Simulation summary

formula	symmetry	system	theory	result
AgIn3P2Te2	P-4m2	(001) surface	r2SCAN+rVV10	ionization potential 5.4 eV
Ti2Si2O7	C2/m	-	r2SCAN+rVV10	maximum magnetic moment on an individual atom 0.69 μ_B; spontaneous magnetization 0.00 T; E(lowest non-FM order) − E(FM) -3 meV per magnetic atom
InGeSe3	P-31m	-	HSE06+D3	total magnetic moment per atom 0.0 μ_B/atom
Pd9Si2(001)	Pnma	-	DFT-r2SCAN	specific surface energy 1.5 J m⁻²